Computed values

- removal of one oxygen atom from an isolated FeOCl molecule to leave FeCl: ωB97M-V//ωB97X-D3(BJ) (remark: not checked against measurements; unsure, as CCSD(T) disagrees; a ground state's spin is unsure) bond strength (BDE, 0 K) 4.43 eV
- the gas-phase dissociation CrOF4 → CrOF3 + F: ωB97M-V//ωB97X-D3(BJ) (remark: not checked against measurements; the double hybrid and the other functionals disagree) bond strength (BDE, 0 K) 1.36 eV
- gas-phase dissociation AlH(NEt2) → Al(NEt2) + H: B2GP-PLYP-D3(BJ)//ωB97X-D3(BJ) (remark: not checked against measurements) bond strength (BDE, 0 K) 1.75 eV
- removal of one chlorine atom from an isolated TiCl3Br molecule to leave TiCl2Br: r²SCAN-D4//ωB97X-D3(BJ) (remark: not checked against measurements) bond strength (BDE, 0 K) 4.16 eV
- removal of one bromine atom from an isolated CH2Br molecule to leave CH2: r²SCAN-D4//ωB97X-D3(BJ) (remark: not checked against measurements) bond strength (BDE, 0 K) 3.40 eV
- the gas-phase dissociation ClCO → CCl + O: r²SCAN-D4//ωB97X-D3(BJ) (remark: not checked against measurements) bond strength (BDE, 0 K) 7.40 eV
- gas-phase dissociation EtCHO → C2H5 + HCO, parent molecule: propanal: B2GP-PLYP-D3(BJ)//ωB97X-D3(BJ) (remark: not checked against measurements) bond strength (BDE, 0 K) 3.43 eV
- gas-phase dissociation PtCp(OH) → PtCp + OH: r²SCAN-D4//ωB97X-D3(BJ) (remark: not checked against measurements) bond strength (BDE, 0 K) 3.79 eV